Relaxed structures from a DFT study of these cases:
- a single Ir adatom on bare NiSi(010), in the setting Pnma, whose b is the shortest axis
- a 2-atom Ir cluster on bare NiSi(010), in the setting Pnma, whose b is the shortest axis
- a 3-atom Ir cluster on bare NiSi(010), in the setting Pnma, whose b is the shortest axis

They can include metastable forms and reference structures, such as a clean host or a free molecule. Learned potentials proposed many of the starting structures, and made any amorphous part.

A slab (IrNi40Si40), relaxed in r2SCAN+rVV10 with the first 32 atoms held:
81
Lattice="10.1792 0 0 0 11.0949 0 0 0 25.1" pbc="T T F"
Si 4.181 0.468 2
Si 9.271 0.468 2
Si 1.636 2.305 2
Si 6.726 2.305 2
Ni 5.048 3.819 2
Ni 10.138 3.819 2
Ni 2.504 4.502 2
Ni 7.593 4.502 2
Si 4.181 6.016 2
Si 9.271 6.016 2
Si 1.636 7.853 2
Si 6.726 7.853 2
Ni 5.048 9.367 2
Ni 10.138 9.367 2
Ni 2.504 10.049 2
Ni 7.593 10.049 2
Ni 2.586 1.046 3.674
Ni 7.676 1.046 3.674
Ni 0.041 1.728 3.674
Ni 5.131 1.728 3.674
Si 3.453 3.242 3.674
Si 8.543 3.242 3.674
Si 0.908 5.079 3.674
Si 5.998 5.079 3.674
Ni 2.586 6.593 3.674
Ni 7.676 6.593 3.674
Ni 0.041 7.276 3.674
Ni 5.131 7.276 3.674
Si 3.453 8.79 3.674
Si 8.543 8.79 3.674
Si 0.908 10.627 3.674
Si 5.998 10.627 3.674
Si 4.178 0.334 5.255
Si 9.262 0.416 5.288
Si 1.614 2.362 5.255
Si 6.733 2.389 5.27
Ni 10.132 3.853 5.322
Ni 2.498 4.519 5.322
Ni 7.56 4.564 5.345
Si 9.251 6.026 5.331
Ni 10.143 9.326 5.348
Ni 5.038 3.888 5.376
Si 4.178 6.078 5.396
Si 1.643 7.798 5.39
Si 6.712 7.809 5.426
Ni 5.016 9.313 5.444
Ni 2.468 9.983 5.363
Ni 7.574 10.025 5.355
Ni 2.587 1.033 6.78
Ni 0.079 1.706 6.832
Ni 5.11 1.706 6.75
Ni 7.677 1.111 6.865
Si 3.397 3.158 6.906
Si 8.586 3.226 6.872
Ni 2.592 6.535 7.041
Ni 0.059 7.138 6.953
Si 8.684 8.826 7.002
Si 0.842 10.635 6.981
Si 0.886 5.022 7.096
Ni 7.678 6.592 7.128
Si 6.084 10.639 7.068
Si 6.072 5.064 7.159
Ni 5.084 7.285 7.202
Si 3.184 8.746 7.245
Ni 4.954 3.668 8.459
Ni 2.436 4.286 8.532
Ni 4.856 9.512 8.495
Ni 7.992 10.386 8.51
Si 4.232 0.607 8.608
Ni 10.126 3.517 8.605
Ni 7.597 4.075 8.638
Si 4.095 5.76 8.573
Ni 2.344 10.396 8.639
Si 6.331 1.956 8.73
Si 1.87 2.088 8.733
Si 6.662 8.265 8.708
Si 9.324 5.66 8.795
Ni 0.226 0.549 9
Si 8.616 1.768 8.966
Ir 8.904 7.903 9.125
Si 0.336 9.486 9.409

A slab (IrNi40Si40), relaxed in RPBE with the first 32 atoms held:
81
Lattice="10.1792 0 0 0 11.0949 0 0 0 25.1" pbc="T T F"
Si 4.181 0.468 2
Si 9.271 0.468 2
Si 1.636 2.305 2
Si 6.726 2.305 2
Ni 5.048 3.819 2
Ni 10.138 3.819 2
Ni 2.504 4.502 2
Ni 7.593 4.502 2
Si 4.181 6.016 2
Si 9.271 6.016 2
Si 1.636 7.853 2
Si 6.726 7.853 2
Ni 5.048 9.367 2
Ni 10.138 9.367 2
Ni 2.504 10.049 2
Ni 7.593 10.049 2
Ni 2.586 1.046 3.674
Ni 7.676 1.046 3.674
Ni 0.041 1.728 3.674
Ni 5.131 1.728 3.674
Si 3.453 3.242 3.674
Si 8.543 3.242 3.674
Si 0.908 5.079 3.674
Si 5.998 5.079 3.674
Ni 2.586 6.593 3.674
Ni 7.676 6.593 3.674
Ni 0.041 7.276 3.674
Ni 5.131 7.276 3.674
Si 3.453 8.79 3.674
Si 8.543 8.79 3.674
Si 0.908 10.627 3.674
Si 5.998 10.627 3.674
Si 4.186 0.377 5.341
Si 1.623 2.325 5.34
Si 9.264 0.456 5.371
Si 6.739 2.341 5.363
Ni 5.036 3.88 5.423
Ni 10.13 3.859 5.393
Ni 2.493 4.527 5.37
Ni 7.558 4.56 5.416
Si 9.253 6.072 5.419
Ni 10.129 9.323 5.433
Ni 2.466 9.986 5.42
Ni 7.572 10.012 5.427
Si 4.189 6.107 5.475
Si 1.641 7.757 5.47
Si 6.729 7.766 5.514
Ni 5.015 9.305 5.501
Ni 2.599 1.038 6.948
Ni 5.118 1.708 6.929
Ni 7.697 1.109 7.04
Ni 0.101 1.702 6.982
Si 3.404 3.227 7.049
Si 8.598 3.262 7.027
Ni 0.071 7.135 7.12
Si 0.846 10.591 7.141
Si 0.903 4.969 7.228
Ni 2.615 6.535 7.193
Si 8.682 8.876 7.186
Si 6.075 10.601 7.2
Si 6.044 4.986 7.291
Ni 7.674 6.569 7.285
Ni 5.102 7.281 7.344
Si 3.218 8.791 7.333
Ni 4.93 3.642 8.745
Ni 4.849 9.536 8.741
Ni 2.439 4.306 8.774
Si 4.13 5.796 8.818
Ni 7.929 10.401 8.786
Si 4.208 0.663 8.865
Ni 10.155 3.491 8.856
Ni 7.591 4.045 8.863
Si 6.64 8.218 8.93
Ni 2.35 10.35 8.859
Si 6.328 1.892 8.968
Si 1.96 2.072 8.995
Si 9.367 5.637 8.997
Ni 0.246 0.554 9.22
Si 8.613 1.772 9.222
Ir 8.899 7.879 9.335
Si 0.334 9.466 9.662

A slab (Ir2Ni40Si40), relaxed in r2SCAN+rVV10 with the first 32 atoms held:
82
Lattice="10.1792 0 0 0 11.0949 0 0 0 25.1" pbc="T T F"
Si 4.181 0.468 2
Si 9.271 0.468 2
Si 1.636 2.305 2
Si 6.726 2.305 2
Ni 5.048 3.819 2
Ni 10.138 3.819 2
Ni 2.504 4.502 2
Ni 7.593 4.502 2
Si 4.181 6.016 2
Si 9.271 6.016 2
Si 1.636 7.853 2
Si 6.726 7.853 2
Ni 5.048 9.367 2
Ni 10.138 9.367 2
Ni 2.504 10.049 2
Ni 7.593 10.049 2
Ni 2.586 1.046 3.674
Ni 7.676 1.046 3.674
Ni 0.041 1.728 3.674
Ni 5.131 1.728 3.674
Si 3.453 3.242 3.674
Si 8.543 3.242 3.674
Si 0.908 5.079 3.674
Si 5.998 5.079 3.674
Ni 2.586 6.593 3.674
Ni 7.676 6.593 3.674
Ni 0.041 7.276 3.674
Ni 5.131 7.276 3.674
Si 3.453 8.79 3.674
Si 8.543 8.79 3.674
Si 0.908 10.627 3.674
Si 5.998 10.627 3.674
Si 4.169 0.373 5.276
Si 9.269 0.441 5.296
Si 1.607 2.364 5.292
Si 6.733 2.378 5.269
Ni 5.026 3.855 5.349
Ni 7.603 4.539 5.322
Si 9.302 6.039 5.347
Si 6.696 7.876 5.346
Ni 10.142 9.348 5.339
Ni 7.571 10.049 5.343
Ni 10.127 3.872 5.38
Ni 2.481 4.511 5.357
Si 4.167 6.061 5.413
Si 1.648 7.784 5.391
Ni 4.998 9.336 5.436
Ni 2.476 9.985 5.364
Ni 2.578 1.038 6.827
Ni 7.676 1.098 6.843
Ni 5.116 1.721 6.8
Ni 0.053 1.721 6.892
Ni 7.738 6.676 6.888
Si 3.429 3.19 6.971
Si 8.531 3.261 6.969
Si 6.124 5.075 6.965
Ni 0.108 7.238 6.953
Si 8.648 8.866 7.003
Si 0.844 10.635 6.955
Si 6.058 10.657 7.04
Ni 2.615 6.511 7.101
Ni 5.108 7.321 7.132
Si 0.813 5.092 7.214
Si 3.224 8.694 7.194
Ni 5.125 3.712 8.446
Ni 2.455 4.342 8.547
Ni 4.824 9.552 8.478
Ni 2.343 10.257 8.592
Ni 7.829 10.389 8.574
Si 4.122 0.62 8.691
Si 1.842 2.143 8.749
Ni 10.088 3.557 8.666
Si 4.127 5.816 8.728
Si 6.268 1.723 8.802
Si 8.642 1.61 8.938
Si 6.556 8.305 8.941
Ni 0.274 0.439 8.994
Ni 7.586 3.632 8.995
Ir 6.459 5.952 9.073
Ir 8.801 7.786 9.079
Si 8.949 5.479 9.238
Si 0.312 9.324 9.29

A slab (Ir2Ni40Si40), relaxed in RPBE with the first 32 atoms held:
82
Lattice="10.1792 0 0 0 11.0949 0 0 0 25.1" pbc="T T F"
Si 4.181 0.468 2
Si 9.271 0.468 2
Si 1.636 2.305 2
Si 6.726 2.305 2
Ni 5.048 3.819 2
Ni 10.138 3.819 2
Ni 2.504 4.502 2
Ni 7.593 4.502 2
Si 4.181 6.016 2
Si 9.271 6.016 2
Si 1.636 7.853 2
Si 6.726 7.853 2
Ni 5.048 9.367 2
Ni 10.138 9.367 2
Ni 2.504 10.049 2
Ni 7.593 10.049 2
Ni 2.586 1.046 3.674
Ni 7.676 1.046 3.674
Ni 0.041 1.728 3.674
Ni 5.131 1.728 3.674
Si 3.453 3.242 3.674
Si 8.543 3.242 3.674
Si 0.908 5.079 3.674
Si 5.998 5.079 3.674
Ni 2.586 6.593 3.674
Ni 7.676 6.593 3.674
Ni 0.041 7.276 3.674
Ni 5.131 7.276 3.674
Si 3.453 8.79 3.674
Si 8.543 8.79 3.674
Si 0.908 10.627 3.674
Si 5.998 10.627 3.674
Si 6.723 2.341 5.349
Si 4.174 0.415 5.36
Si 9.283 0.471 5.373
Si 1.609 2.333 5.372
Ni 5.025 3.879 5.437
Ni 2.482 4.528 5.414
Ni 7.591 4.549 5.408
Si 9.298 6.108 5.443
Si 6.715 7.816 5.434
Ni 10.12 9.336 5.419
Ni 2.474 9.984 5.423
Ni 7.573 10.029 5.406
Ni 10.126 3.887 5.452
Si 4.19 6.106 5.507
Si 1.656 7.751 5.478
Ni 5.005 9.322 5.475
Ni 2.578 1.028 6.975
Ni 7.7 1.095 6.975
Ni 0.07 1.705 7.048
Ni 5.125 1.712 6.983
Si 3.416 3.233 7.102
Si 8.543 3.286 7.105
Ni 7.734 6.666 7.075
Ni 0.121 7.278 7.135
Si 0.845 10.571 7.105
Si 6.049 10.625 7.112
Si 6.184 4.891 7.224
Si 8.618 8.939 7.205
Si 0.812 5.077 7.334
Ni 2.642 6.532 7.255
Ni 5.138 7.34 7.299
Si 3.3 8.769 7.308
Ni 5.049 3.599 8.77
Ni 2.427 4.346 8.769
Ni 4.84 9.717 8.759
Ni 2.359 10.219 8.81
Ni 10.095 3.561 8.887
Si 4.109 5.821 8.943
Ni 7.661 10.457 8.865
Si 3.994 0.812 8.987
Si 6.293 1.545 9.041
Si 1.866 2.129 8.999
Si 8.666 1.611 9.143
Ni 0.275 0.387 9.203
Ni 7.546 3.595 9.178
Si 6.499 8.327 9.229
Ir 6.426 5.96 9.301
Ir 8.773 7.795 9.298
Si 8.933 5.474 9.436
Si 0.379 9.236 9.501
